Sr4Zn3Si (Pmm2, No. 25), neutral missing Zn atom (v_{Zn}) (site 2 of 3), relative to the pure elements, supercell of 32 atoms by r²SCAN → defect formation enthalpy ΔHf 1.04 eV
InGaAl2N4 (P3m1, No. 156), neutral missing In atom (v_{In}) (site 2 of 2), relative to the pure elements, supercell of 48 atoms by HSE06 (remark: doubtful: it includes the strain energy of another functional's geometry) → defect formation enthalpy ΔHf 5.77 eV